compound, space group, system, method, largest spin moment on one atom [μB], energy relative to the unstrained cell [meV/atom], "mean in-plane stress, positive in tension [GPa]"
CuMn2AsSe4, Cm, +1% biaxial strain in the (001) plane, DFT (PBEsol), 3.903, 0.753, 0.590